DFT results

[PBEsol + non-self-consistent spin-orbit coupling on rescaled r²SCAN geometries] hexagonal Re (P6_3/mmc) (remark: not checked against measurements): bulk Sharvin conductance per unit area in the [0001] direction at 300 K = 0.994 ×10¹⁵ S/m²
[PBEsol] cubic Ni (Fm-3m) (remark: not checked against measurements): bulk Sharvin conductance per unit area in the [1-10] direction at 300 K = 1.90 ×10¹⁵ S/m²
[PBEsol + non-self-consistent spin-orbit coupling on rescaled r²SCAN geometries] tetragonal Pt2Si (I4/mmm) (remark: not checked against measurements): bulk Sharvin conductance per unit area in the [1-10] direction at 300 K = 0.515 ×10¹⁵ S/m²
[PBEsol on rescaled r²SCAN geometries] hexagonal TaSi2 (P6_222) (remark: not checked against measurements): bulk Sharvin conductance per unit area in the [0001] direction at 300 K = 0.344 ×10¹⁵ S/m²
[r2SCAN] trigonal Ta2N (P-3m1) (remark: not checked against measurements): bulk Sharvin conductance per unit area in the [11-20] direction at 300 K = 0.703 ×10¹⁵ S/m²
[RPBE on rescaled r²SCAN geometries] Ru2Al3 (I4/mmm) (remark: not checked against measurements): bulk Sharvin conductance per unit area in the [1-1-1] direction at 300 K = 0.322 ×10¹⁵ S/m²
[PBEsol on rescaled r²SCAN geometries] cubic TaC (Fm-3m) (remark: not checked against measurements): bulk Sharvin conductance per unit area in the [100] direction at 300 K = 0.951 ×10¹⁵ S/m²
[r2SCAN] Os2Al3 (I4/mmm) (remark: not checked against measurements): bulk Sharvin conductance per unit area in the [110] direction at 300 K = 0.558 ×10¹⁵ S/m²